Rh3BSn in P4/mbm, tetragonal, (100) facet, 11.4 Å film
functional: PBEsol
surface energy: 1.94 J/m²

Mg2RhAu in Fm-3m, cubic, (110) facet, 8.9 Å film
functional: PBEsol
surface energy: 1.26 J/m²

Y2SSeH2 in P-3m1, trigonal, (11-20) facet, 7.5 Å film
functional: HSE06
surface energy: 1.00 J/m²

Ca2Pd2Au3 in C2/m, monoclinic, (001) facet, 6.4 Å film
functional: HISS
remark: doubtful: it includes the strain energy of another functional's geometry
surface energy: 1.05 J/m²